Calculations on a Si dangling bond (backed by three Si, a centre of the Pb family) near the interface of model 2 of the SiO2/Si(001) interface (1.1 Å into the Si from interface 1, total charge 0, reaction: Si• + H2 → Si-H + H) with DFT-r2SCAN (remark: one path at one site in one model; the released atom ends up bonded, not free; the same calculation in HSE06 missed its lab check) yield an activation energy of the forward reaction of 0.83 eV.